DFT results

Compound; Space group; Method; ΔE relative to the Pmm2 configuration [meV per atom]
GaInPAs; #17; r²SCAN; -0.104